Simulation summary

1. tetragonal Ni2FeGe (space group P4/mmm), biaxial ε∥ = -1%, (001) plane: SevenNet-0 (machine-learned potential) (remark: not the ground state) strain energy Es 1.031 meV per atom, average in-plane stress (tensile positive) -1.457 GPa
2. tetragonal Fe2BaAs2 (space group I4/mmm), biaxial ε∥ = +2%, (001) plane: PET-OMAD-S (machine-learned potential) strain energy Es 6.949 meV per atom, average in-plane stress (tensile positive) 2.493 GPa
3. NiCoPt2 (space group Cmmm), +1% biaxial strain in the (010) plane: MACE-MPA-0 (machine-learned potential) strain energy Es 2.139 meV per atom, average in-plane stress (tensile positive) 2.501 GPa
4. wurtzite AlN (space group P63mc), +1.6% uniaxial strain along [11-20]: PBE strain energy Es 2.615 meV per atom, tension-positive uniaxial stress 4.840 GPa
5. cubic ordered Sr0.5Ba0.5RuO3 (space group Fm-3m), biaxial ε∥ = -3%, (001) plane: SevenNet-0 (machine-learned potential) strain energy Es 14.24 meV per atom, average in-plane stress (tensile positive) -6.274 GPa
6. orthorhombic PHF2 (space group P2_12_12_1), biaxial ε∥ = +1%, (001) plane: r²SCAN+D3(BJ) strain energy Es -0.302 meV per atom, average in-plane stress (tensile positive) 0.306 GPa
7. scheelite-type ZrGeO4, ε_biax = +2.4% in the (110) plane, all other strains zero: PBEsol strain energy Es 16.89 meV per atom, average in-plane stress (tensile positive) 10.38 GPa
8. cubic TiSnBa2O6 (space group Fm-3m), uniaxial strain ε = -1% along [110]: PBEsol strain energy Es 1.185 meV per atom, tension-positive uniaxial stress -2.664 GPa